Simulation summary

Formula  Symmetry  Case  Theory  Remark  Substitution energy [eV]
TaW2N3  P-6m2  C substituting for N (next to 6 W), 1 in 12  rVV10  doubtful: it includes the strain energy of another functional's geometry  -0.63